WOCl4/C54-TiSi2(001), clean surface (adsorbed without dissociation, 0.64/nm²) was studied in r2SCAN+rVV10 (remark: the thin slab distorts; the surface is metastable, as it has a lower form), where its shortest adsorbate–surface W–Ti distance equals 3.15 Å, its shortest adsorbate–surface Cl–Ti distance equals 2.37 Å, its shortest adsorbate–surface W–Si distance equals 2.50 Å, its shortest adsorbate–surface O–Ti distance equals 1.86 Å, its largest Δr(W–Cl) upon adsorption equals 0.307 Å and its largest Δr(W–O) upon adsorption equals 0.202 Å.